First-principles data

monoclinic HfO2 (P21/c), P on O's site, on the O site with 3 Hf neighbours at a mean 2.08 Å, net spin 0 μB at charge +3 and 1 μB at charge +2, in a metastable form at charge +3
functional: r2SCAN
remark: it has rearranged away from the named sites; one charge is never the lowest (negative U); one vibration describes it poorly; such values missed their lab check
Huang Rhys factor (charge +3, from the geometry of charge +2): 32
effective phonon energy (charge +3, along the +3/+2 configuration coordinate): 54 meV
Huang Rhys factor (charge +2, from the geometry of charge +3): 50
effective phonon energy (charge +2, along the +3/+2 configuration coordinate): 26 meV
emission width at 0 K (electron capture at charge +3): 0.41 eV

alpha-quartz silica, Br$_\text{O}$ defect, spin-polarized, total moment 0 μB at charge state +1 and 1 μB at charge state 0
functional: HSE06
remark: one vibration describes it poorly; from an extrapolated curve; such values missed their lab check
Huang Rhys factor (charge 0, from the geometry of charge +1): 83